Calculated properties

We ran PET-OMat-S (machine-learned potential) on BaPdAgZn (space group R3m) and found that its volume is 25.6 Å³/atom.
We ran DFT (PBEsol) on ordered TiSi$_{1.25}$Ge$_{0.75}$ (space group Cm) and found that its elastic Debye temperature is 596.7 K.
We ran mBEEF on a Ga$_\text{Cu}$ center in SrCu$_2$O$_2$ (space group Fddd) (1 of 12 replaced) (remark: doubtful: it includes the strain energy of another functional's geometry) and found that its substitution energy is 0.01 eV.
We ran DFT (PBEsol) on a neutral Ge vacancy (site 2 of 7) in Sn3Ge7Si2 (space group Cm) (36-atom cell, from the pure elements) and found that its formation energy is 1.35 eV.
When SrSnO3 (space group Imma) is calculated with SCAN (remark: doubtful: it includes the strain energy of another functional's geometry), the formation energy is -2.55 eV/atom.
We ran r2SCAN meta-GGA on Ra$_2$YMoO$_6$ (space group Fm$\bar{3}$m) and found that its volume is 15.2 Å³/atom.
We ran HISS on the (0 0 1) facet of FePSe (space group P2$_1$/c) (film thickness 10.6 Å) and found that its theoretical smallest direct gap is 1.616 eV.
When InAl$_2$GaBP$_5$ (space group Cm) is calculated with mBEEF, the theoretical band gap is 0.70 eV.